Computed values

Task: estimate the PBEsol result for orthorhombic Fe<sub>2</sub>CoPt (Pmmm).
Answer: density of states within about 0.2 eV of the Fermi energy 1.081 states/eV per atom, Fermi velocity averaged over the Fermi surface 2.928 10⁵ m/s, spin polarization ratio near the Fermi energy -52.61 % and highest spin magnetic moment among all atomic sites 2.646 μB

Q: What does PBE+U give for GdAgW2O8 (C2/m)?
A: The average volume per atom is 13.6 Å³/atom.